First-principles data

Compound, Symmetry, Functional, N(E) within ~0.2 eV of EF [states/eV per atom], Near-EF spin polarization [%], Maximum spin magnetic moment on a single atom [μB]
MnNiZn4Cd2, P4/mmm, WC, 0.393, -13.10, 3.234